bare (-111) surface of monoclinic ZrO2, surface Zr atom (bonded to 7 O, and to Cl of the adsorbate; 1.4 Å below the adsorbate-free surface's top heavy atom) beside the adsorbed product of the step HfCl3* → HfCl2* + Cl* (earlier: HfCl4 dissociates at its bond to Cl), adsorbate coverage of 0.75 per nm² / PBEsol ΔSCF on r²SCAN+rVV10 geometries (remark: its lab check passed, but had no case like this; its calibration, in a metal, may not carry over; the product may have lower forms; less sure for a transition metal in a compound) / Zr 3d5/2 BE (vs. E_vac of the adsorbate-free surface, one-point calibration to experiment): 186.41 eV